Calculated properties

1. Cs<sub>2</sub>BrCl (P4/mmm, #123): revPBE (remark: doubtful: it includes the strain energy of another functional's geometry) ΔE<sub>mix</sub> vs. Pm-3m CsCl and Pm-3m CsBr 6.960 meV/atom